First-principles data

ScKTe2 (space group P63/mmc), in the RbScTe2 lattice by HSE06 -> calculated Eg 1.7 eV
Cs3K3BrCl2I3 (space group Cm) by HSE06 -> calculated Eg 4.8 eV
Ga2BeSiN4 (space group I-42m), in the BeAl2SiN4 lattice by r²SCAN -> calculated Eg 4.0 eV
Ir6WZr (space group P-6m2), in the TaWIr6 lattice by LDA -> calculated Eg 0.0 eV
Y2ScInN4 (space group I4/mmm), at 9 GPa by r²SCAN -> calculated Eg 1.2 eV
NbSbP2O10 (space group P4mm) by HSE06 -> calculated Eg 3.3 eV
InTa3 (space group P4/mmm) by mBEEF -> calculated Eg 0.0 eV
B3 MgSe by RS-DDH -> calculated Eg 4.2 eV; vs observed: band gap 4.0 eV (zincblende)